First-principles data

C₂H₄* on hexagonal La₂O₃(0001) hydroxylated to 10.0 OH per nm², molecularly adsorbed at 0.83 per nm²
functional: r²SCAN+rVV10
remark: one of several forms of this termination; the surface is metastable, as it has a lower form
shortest adsorbate-surface C(ads)···La(surf) contact (non-bonded): 3.61 Å
largest-magnitude change in C-H bond length on adsorption (signed): 0.004 Å
maximum change in C–C bond length upon adsorption: 0.003 Å